First-principles data

| Compound | Symmetry | Case | Method | Result |
|---|---|---|---|---|
| AgCu2 | I4/mmm, no. 139 | - | PBEsol | theoretical band gap 0.00 eV |
| Zn4RbP3 | R-3m, no. 166 | - | PBEsol | elastic constant C33 87.87 GPa; elastic constant C44 25.99 GPa; Poisson's ratio (Hill average) 0.248; longitudinal speed of sound in a polycrystal 4.720 km/s; transverse speed of sound in a polycrystal 2.734 km/s; elastic Debye temperature 332.4 K |
| AlB4N5 | I-4 | - | TASK | hole mass (harmonic mean over directions) 0.559 m_e |
| C17H15NO4 | P1, no. 1 | (001) biaxial strain, ε = -2% | B3LYP | theoretical band gap 3.69 eV |